O substituting for N near the Si<sub>3</sub>N<sub>4</sub>/GaN interfaces on both polar faces, at a depth of 3.9 Å in GaN, measured from interface 1 between its Ga face (0001) and Si<sub>3</sub>N<sub>4</sub> / TASK (remark: one site in one model; shallow levels aren't counted) / lowest-energy charge state over the entire GaN bandgap: 1 e